Calculations on W adatom on free-standing 1H-MoSe<sub>2</sub> monolayer with a MoSe_3 vacancy cut from the upper face, one Mo removed with three of its Se neighbours with RPBE on r2SCAN+rVV10 geometries (remark: not checked against measurements; assumes that the spin changes freely; leaving the opening costs more) yield an out-of-plane diffusion barrier across the sheet from the top side, from the landing site of 2.33 eV and an energy barrier for penetration through the sheet from below, measured from the landing site of 2.69 eV. Calculations on one Cu atom on free-standing pristine monolayer 1H-MoS2 with r2SCAN+rVV10 (remark: not checked against measurements) yield a penetration barrier through the sheet from the landing site of 4.06 eV. Calculations on one Ir adatom on free-standing graphene with a H-saturated four-atom hole (one C and its three neighbours removed), one H per each of 6 edge atoms with HSE06+rVV10 on r2SCAN+rVV10 geometries (remark: not checked against measurements; a trap on the path costs more to leave; leaving the opening costs more) yield a penetration barrier through the sheet from the landing site of 1.49 eV. With r2SCAN+rVV10, we obtain for individual Mn atom on a free-standing 1H-WSe<sub>2</sub> membrane with a single-atom W vacancy (remark: not checked against measurements; leaving the opening costs more; this method shows no barrier at that structure) an out-of-plane diffusion barrier across the sheet from the top side, from the landing site of -0.01 eV and an energy barrier for penetration through the sheet from below, measured from the landing site of -0.01 eV. With r2SCAN+rVV10, we obtain for one Zn atom on a free-standing graphene monolayer with a divacancy and 4 substitutional N at its rim (remark: not checked against measurements; the atom falls into the opening, which then holds it; leaving the opening costs more) a penetration barrier through the sheet from the landing site of 0.00 eV. Calculations on single Ru atom on a freestanding h-BN sheet, one layer thick, with a divacancy with RPBE on r2SCAN+rVV10 geometries (remark: not checked against measurements; the saddle is unconfirmed; assumes that the spin changes freely; leaving the opening costs more) yield a penetration barrier through the sheet from the landing site of 1.17 eV. With HSE06+rVV10 on r2SCAN+rVV10 geometries, we obtain for one Mg atom on free-standing nanoporous graphene with a pore made by removing one carbon hexagon, its 6 rim atoms replaced by O (remark: not checked against measurements) a penetration barrier through the sheet from the landing site of 0.42 eV. With HSE06+rVV10 on r2SCAN+rVV10 geometries, we obtain for one Pd atom on free-standing monolayer 1H-MoSe2 with two Se vacancies, one in each face and as close as they can be (remark: not checked against measurements) a penetration barrier through the sheet from the landing site of 2.55 eV. With rev-vdW-DF2 on r2SCAN+rVV10 geometries, we obtain for Pd on free-standing pristine 1L h-BN under +2% biaxial strain (tensile) (remark: not checked against measurements) a penetration barrier through the sheet from the landing site of 6.80 eV. With r2SCAN+rVV10, we obtain for single Nb atom on a freestanding 1L graphene sheet with no defects (remark: not checked against measurements; assumes that the spin changes freely) a penetration barrier through the sheet from the landing site of 6.82 eV. With rev-vdW-DF2 on r2SCAN+rVV10 geometries, we obtain for one Na atom on free-standing monolayer 1H-MoSe2 with one Se vacancy in the upper face (remark: not checked against measurements) an out-of-plane diffusion barrier across the sheet from the top side, from the landing site of 5.59 eV and an energy barrier for penetration through the sheet from below, measured from the landing site of 5.07 eV. With HSE06+rVV10 on r2SCAN+rVV10 geometries, we obtain for one Bi atom on suspended graphene containing a single C vacancy (remark: not checked against measurements) a penetration barrier through the sheet from the landing site of 7.16 eV. Calculations on one W atom on free-standing pristine monolayer MoS<sub>2</sub> in the 1H phase, under 4% biaxial tension with rev-vdW-DF2 on r2SCAN+rVV10 geometries (remark: not checked against measurements) yield a penetration barrier through the sheet from the landing site of 1.70 eV. With HSE06+rVV10 on r2SCAN+rVV10 geometries, we obtain for one Y atom on free-standing graphene with a trivacancy (remark: not checked against measurements; leaving the opening costs more) a penetration barrier through the sheet from the landing site of 0.72 eV. With HSE06+rVV10 on r2SCAN+rVV10 geometries, we obtain for Au single atom on free-standing 1L h-BN with a four-atom vacancy cluster (one N plus three neighbours) terminated by 6 H, one per rim atom (remark: not checked against measurements) a penetration barrier through the sheet from the landing site of 1.24 eV. Calculations on one Ni atom on free-standing pristine monolayer h-BN with HSE06+rVV10 on r2SCAN+rVV10 geometries (remark: not checked against measurements) yield a penetration barrier through the sheet from the landing site of 5.88 eV. With HSE06+rVV10 on r2SCAN+rVV10 geometries, we obtain for one Sb atom on free-standing monolayer 1H-MoS<sub>2</sub> with O substituting both S atoms of one column (remark: not checked against measurements; the saddle is unconfirmed; assumes that the spin changes freely) a penetration barrier through the sheet from the landing site of 5.19 eV. With RPBE on r2SCAN+rVV10 geometries, we obtain for single Ca adatom on a free-standing pristine GaSe monolayer (remark: not checked against measurements) a penetration barrier through the sheet from the landing site of 1.81 eV. Calculations on one Au atom on free-standing graphene with a divacancy rebuilt as three pentagons and three heptagons with RPBE on r2SCAN+rVV10 geometries (remark: not checked against measurements) yield a penetration barrier through the sheet from the landing site of 5.13 eV. With r2SCAN+rVV10, we obtain for Bi adatom on free-standing 1H-WS<sub>2</sub> monolayer with a WS_3 vacancy cut from the upper face, one W removed with three of its S neighbours (remark: not checked against measurements) an out-of-plane diffusion barrier across the sheet from the top side, from the landing site of 1.88 eV and an energy barrier for penetration through the sheet from below, measured from the landing site of 1.80 eV. Calculations on K adatom on free-standing 1H-WSe<sub>2</sub> monolayer with a WSe_3 vacancy cut from the upper face, one W removed with three of its Se neighbours with RPBE on r2SCAN+rVV10 geometries (remark: not checked against measurements) yield an out-of-plane diffusion barrier across the sheet from the top side, from the landing site of 2.48 eV and an energy barrier for penetration through the sheet from below, measured from the landing site of 2.44 eV. With rev-vdW-DF2 on r2SCAN+rVV10 geometries, we obtain for individual Pt atom on a free-standing 1H-MoSe<sub>2</sub> membrane with a single-atom Mo vacancy (remark: not checked against measurements; leaving the opening costs more) a penetration barrier through the sheet from the landing site of 0.14 eV. Calculations on one Ta atom on suspended single-layer 1H-MoS<sub>2</sub> with a vacancy cluster of one Mo plus its six nearest-neighbour S atoms with rev-vdW-DF2 on r2SCAN+rVV10 geometries (remark: not checked against measurements; the empty opening is metastable; leaving the opening costs more) yield a penetration barrier through the sheet from the landing site of 0.78 eV. Calculations on one Cu atom on free-standing pristine monolayer 1T-TiS2 with rev-vdW-DF2 on r2SCAN+rVV10 geometries (remark: not checked against measurements) yield a penetration barrier through the sheet from the landing site of 1.99 eV.